DFT results

PbCdKCsO4 (space group P2/m) by DFT (r2SCAN) => mean K–neighbor distance (6 nearest neighbors) 2.953 Å, mean Cs–neighbor distance (6 nearest neighbors) 2.917 Å